Calculations on LuIn2Ga in P4/mmm (+1.6% uniaxial strain along [100]) with DFT (PBEsol) yield an electronic DOS in a window of about ±0.2 eV centered on the Fermi energy of 0.394 states/eV per atom, a Fermi velocity averaged over the Fermi surface of 7.526 10⁵ m/s and a uniaxial stress σ (positive in tension) of 1.365 GPa.
Calculations on the hafnium scandium nitride HfSc₃N₄ in Pm3̄m with DFT (PBEsol) yield an electronic DOS in a window of about ±0.2 eV centered on the Fermi energy of 0.144 states/eV per atom.
With WC, we obtain for TiCoAgAl in P4mm (-3.6% biaxial strain in the (001) plane) an electronic DOS in a window of about ±0.2 eV centered on the Fermi energy of 0.842 states/eV per atom, a Fermi velocity averaged over the Fermi surface of 2.628 10⁵ m/s, a strain energy Es of 15.23 meV per atom and a mean biaxial stress (tension positive) of -5.047 GPa.
With PW91, we obtain for L11 CuNi in R-3m (remark: doubtful) an electronic DOS in a window of about ±0.2 eV centered on the Fermi energy of 0.831 states/eV per atom.
With PBE+D3(BJ), we obtain for the Rb-Li-Au compound RbLiAu₂ in P4/mmm (pressure: 2 GPa) an electronic DOS in a window of about ±0.2 eV centered on the Fermi energy of 0.216 states/eV per atom.
With DFT (PBEsol), we obtain for bcc Ag an electronic DOS in a window of about ±0.2 eV centered on the Fermi energy of 0.283 states/eV per atom, a Fermi velocity averaged over the Fermi surface of 13.62 10⁵ m/s, an elastic constant C11 of 109.4 GPa, an elastic constant C12 of 118.8 GPa and an elastic constant C44 of 71.85 GPa.
Calculations on LuIn3 in Pm-3m with PW91 (remark: doubtful) yield an electronic DOS in a window of about ±0.2 eV centered on the Fermi energy of 0.413 states/eV per atom.
With PW91, we obtain for Co₂OS in P6̄m2 (pressure: 2.5 GPa) (remark: doubtful) an electronic DOS in a window of about ±0.2 eV centered on the Fermi energy of 0.561 states/eV per atom.
With DFT (PBEsol), we obtain for SnAs₂S₂Te₂ in I4̄m2 an electronic DOS in a window of about ±0.2 eV centered on the Fermi energy of 0.604 states/eV per atom.
With DFT (PBE), we obtain for ZrMoGeSi₃ in Amm2 an electronic DOS in a window of about ±0.2 eV centered on the Fermi energy of 0.393 states/eV per atom.
With r²SCAN+rVV10, we obtain for PbSiGe₂ in R3m (at the lattice parameters of SnSiGe₂) an electronic DOS in a window of about ±0.2 eV centered on the Fermi energy of 0.107 states/eV per atom.
Calculations on RuCo5 in Amm2 (+3% biaxial strain in the (100) plane) with WC yield an electronic DOS in a window of about ±0.2 eV centered on the Fermi energy of 1.160 states/eV per atom, a spin polarization ratio near the Fermi energy of -11.65 % and a highest spin moment of any atom of 1.733 μB.
With DFT (r2SCAN), we obtain for the vanadium tungsten carbide VWC in Pmn2₁ (-0.8% uniaxial deformation along [100]) an electronic DOS in a window of about ±0.2 eV centered on the Fermi energy of 0.511 states/eV per atom.
Calculations on AlAu in R-3m with DFT-LDA yield an electronic DOS in a window of about ±0.2 eV centered on the Fermi energy of 0.337 states/eV per atom.
With PW91, we obtain for the palladium nickel germanide PdNiGe in P4/nmm (+1.5% isotropic strain within the (001) plane) an electronic DOS in a window of about ±0.2 eV centered on the Fermi energy of 0.175 states/eV per atom.
Calculations on the Co-Cu compound Co₅Cu in P6̄2m with DFT (r2SCAN) yield an electronic DOS in a window of about ±0.2 eV centered on the Fermi energy of 0.627 states/eV per atom, a spin polarization ratio near the Fermi energy of -57.31 % and a highest spin moment of any atom of 1.791 μB.
Calculations on the tantalum vanadium nitride TaVN₂ in P4/mmm with PW91 yield an electronic DOS in a window of about ±0.2 eV centered on the Fermi energy of 0.736 states/eV per atom and a Fermi velocity averaged over the Fermi surface of 4.816 10⁵ m/s.
Calculations on Hg₂AsF in P6̄m2 with PBE+D3(BJ) yield an electronic DOS in a window of about ±0.2 eV centered on the Fermi energy of 0.264 states/eV per atom and a Fermi velocity averaged over the Fermi surface of 5.955 10⁵ m/s.
With DFT (PBE), we obtain for the tantalum tungsten molybdenum phosphide TaWMoP₃ in Amm2 (-1.2% uniaxial deformation along [100]) an electronic DOS in a window of about ±0.2 eV centered on the Fermi energy of 0.430 states/eV per atom, a strain energy Es of 2.253 meV per atom and a uniaxial stress σ (positive in tension) of -4.140 GPa.
Calculations on Ti2TaVC4 in C2/m (-1.5% biaxial strain in the (001) plane) with DFT (PBEsol) yield an electronic DOS in a window of about ±0.2 eV centered on the Fermi energy of 0.356 states/eV per atom, a strain energy Es of 10.23 meV per atom and a mean biaxial stress (tension positive) of -10.62 GPa.
Calculations on delta-TaN with DFT (r2SCAN) yield an electronic DOS in a window of about ±0.2 eV centered on the Fermi energy of 0.397 states/eV per atom.
Calculations on Pb in I41/amd with DFT (PBE) yield an electronic DOS in a window of about ±0.2 eV centered on the Fermi energy of 0.634 states/eV per atom and a Fermi velocity averaged over the Fermi surface of 11.63 10⁵ m/s.
With DFT (PBEsol), we obtain for Mn2Co3Pt3 in Pmm2 (on the lattice of Mn2Co3Ni3) an electronic DOS in a window of about ±0.2 eV centered on the Fermi energy of 1.233 states/eV per atom, a spin polarization ratio near the Fermi energy of 50.59 % and a highest spin moment of any atom of 2.179 μB.
With DFT (PBEsol), we obtain for CrNbCSi in R3m an electronic DOS in a window of about ±0.2 eV centered on the Fermi energy of 0.910 states/eV per atom, a Fermi velocity averaged over the Fermi surface of 2.634 10⁵ m/s, a spin polarization ratio near the Fermi energy of -11.98 % and a highest spin moment of any atom of 0.350 μB.
Calculations on rocksalt HfN in Fm3̄m with DFT (PBEsol) yield an electronic DOS in a window of about ±0.2 eV centered on the Fermi energy of 0.301 states/eV per atom and a Fermi velocity averaged over the Fermi surface of 10.95 10⁵ m/s.
With SCAN, we obtain for V2MoRu in Fm-3m (at 6 GPa) an electronic DOS in a window of about ±0.2 eV centered on the Fermi energy of 0.391 states/eV per atom.
With DFT (PBEsol), we obtain for the lithium osmium oxide LiOsO₃ in R3̄c (+1.5% isotropic strain within the (0001) plane) an electronic DOS in a window of about ±0.2 eV centered on the Fermi energy of 0.522 states/eV per atom, a strain energy Es of 3.713 meV per atom and a mean biaxial stress (tension positive) of 4.184 GPa.
Calculations on CSi₇ in R3m with DFT (PBE) yield an electronic DOS in a window of about ±0.2 eV centered on the Fermi energy of 0.063 states/eV per atom.
Calculations on Cu3Au-type Au₃Pd with DFT (PBEsol) (remark: doubtful) yield an electronic DOS in a window of about ±0.2 eV centered on the Fermi energy of 0.323 states/eV per atom.
Calculations on BaCd2Sb2 in P-3m1 with WC (remark: doubtful) yield an electronic DOS in a window of about ±0.2 eV centered on the Fermi energy of 0.047 states/eV per atom.
Calculations on the zirconium molybdenum nitride ZrMoN₂ in P4/mmm (at the lattice parameters of ZrTiN₂) with DFT (PBE) yield an electronic DOS in a window of about ±0.2 eV centered on the Fermi energy of 0.661 states/eV per atom and a Fermi velocity averaged over the Fermi surface of 5.059 10⁵ m/s.
With DFT (r2SCAN), we obtain for the Au-Ag-Sn compound Au₂AgSn in P6̄m2 (+0.8% isotropic strain within the (0001) plane) an electronic DOS in a window of about ±0.2 eV centered on the Fermi energy of 0.501 states/eV per atom, a Fermi velocity averaged over the Fermi surface of 7.697 10⁵ m/s, a strain energy Es of 0.782 meV per atom and a mean biaxial stress (tension positive) of 0.725 GPa.